Computed values

crystal & symmetry & method & ΔH$_{f}$ [eV atom⁻¹] & expt. \\
\hline
Cl6 Os1 Rb1 & R$\bar{3}$, #148 & r2SCANh & -1.1 & - \\
Pd2 S3 Se1 & Cc, #9 & r2SCAN+rVV10 & -0.3 & - \\
Cu2 Sc2 Si3 Zr1 & Cmcm, #63 & DFT (PBE) & -0.7 & - \\
B1 La3 N4 & Pna2$_{1}$, #33 & r2SCAN meta-GGA & -1.5 & - \\
Cl6 Cr1 Tl1 V1 & C2/m, #12 & r2SCAN+U & -1.4 & - \\
thorium diboride & P6/mmm, #191 & r2SCAN meta-GGA & -0.5 & - \\
CuZnSiB3S8 & P-4 & r2SCAN meta-GGA & -0.6 & - \\
Bi1 Cu1 Se2 & R$\bar{3}$m, #166 & r2SCAN+rVV10 & -0.2 & Bi1 Cu1 Se2 (phase not stated): formation enthalpy = -105.9 kJ/mol (298 K, EMF) \\
Br1 N1 Zn2 & Pna2$_{1}$, #33 & r2SCAN meta-GGA & -0.5 & - \\
Na1 S2 Tl1 & P6$_{3}$/mmc, #194 & r2SCAN meta-GGA & -0.7 & - \\
MnCl & P-3m1 & r2SCAN+U+rVV10 & -0.9 & - \\
Eu2 Rh1 Ru1 Si2 & P$\bar{4}$m2, #115 & DFT (PBE) & -0.8 & - \\